DFT results

Task: estimate the MACE-MPA-0 (machine-learned potential) result for MoRu (P6̄m2, #187) (-3.6% biaxial strain in the (0001) plane).
Answer: lowest optical-branch frequency at the BZ center (negative for an imaginary mode) 127.4 cm-1

Task: estimate the PET-OMAD-S (machine-learned potential) result for Ge₂S₃Sn (Cm, #8) (remark: doubtful: it relaxed to a cell whose proportions differ from the given one's by over 8%).
Answer: lowest optical-branch frequency at the BZ center (negative for an imaginary mode) 68.01 cm-1

Q: What does GGA-PBEsol give for ordered HgSe₀.₅Te₀.₅ (R3m, #160)?
A: The lowest optical-branch frequency at the BZ center (negative for an imaginary mode) is 19.80 cm-1.

Task: estimate the MACE-MPA-0 (machine-learned potential) result for CoCu₂Ti (Pmmm, #47).
Answer: lowest optical-branch frequency at the BZ center (negative for an imaginary mode) 87.22 cm-1

Task: estimate the GGA-PBEsol result for double perovskite Ba₂NbO₆Sc (-0.8% biaxial strain in the (001) plane).
Answer: lowest optical-branch frequency at the BZ center (negative for an imaginary mode) 68.50 cm-1, ⟨ε∞⟩ 5.254, direction-averaged n(0) 2.292 and double refraction (ne − no) -0.008

Task: estimate the rVV10 result for a sheet of GeSb2Se2Te2.
Answer: lowest optical-branch frequency at the BZ center (negative for an imaginary mode) 28.66 cm-1

Q: What does MACE-MPA-0 (machine-learned potential) give for N₃VW₂ (Immm, #71) (remark: not the ground state)?
A: The lowest optical-branch frequency at the BZ center (negative for an imaginary mode) is -132.7 cm-1.

Task: estimate the SevenNet-l3i5 (machine-learned potential) result for AlIn₂O₆Sc (R3, #146).
Answer: lowest optical-branch frequency at the BZ center (negative for an imaginary mode) 136.5 cm-1

Q: What does r²SCAN give for BSi₂Ta (P3m1, #156)?
A: The lowest optical-branch frequency at the BZ center (negative for an imaginary mode) is 232.8 cm-1.

Q: What does MACE-MPA-0 (machine-learned potential) give for AlGa₂Sb₃ (Imm2, #44)?
A: The lowest optical-branch frequency at the BZ center (negative for an imaginary mode) is 59.43 cm-1.

Task: estimate the MACE-MPA-0 (machine-learned potential) result for ordered CuGe₀.₅Si₀.₅O₃ (R3, #146).
Answer: lowest optical-branch frequency at the BZ center (negative for an imaginary mode) 113.5 cm-1

Q: What does GGA-PBEsol give for carborundum (Amm2, #38) (+3% biaxial strain in the (001) plane)?
A: The lowest optical-branch frequency at the BZ center (negative for an imaginary mode) is 184.7 cm-1.

Task: estimate the r²SCAN result for AlBNP (P3m1, #156) (on the lattice of GaBNP).
Answer: lowest optical-branch frequency at the BZ center (negative for an imaginary mode) 195.8 cm-1

Task: estimate the GFN1-xTB (tight binding) result for gallium monophosphide (P6₃/mmc, #194) (remark: doubtful: it relaxed to a cell whose proportions differ from the given one's by over 8%).
Answer: lowest optical-branch frequency at the BZ center (negative for an imaginary mode) -98.32 cm-1

Q: What does GGA-PBE give for Al₂LaO₆Y (R32, #155)?
A: The lowest optical-branch frequency at the BZ center (negative for an imaginary mode) is -83.78 cm-1, the ⟨ε∞⟩ is 4.461, the direction-averaged n(0) is 2.112 and the double refraction (ne − no) is -0.037.

Task: estimate the PET-OMat-S (machine-learned potential) result for AlHfN₃Ta (P3m1, #156).
Answer: lowest optical-branch frequency at the BZ center (negative for an imaginary mode) 115.1 cm-1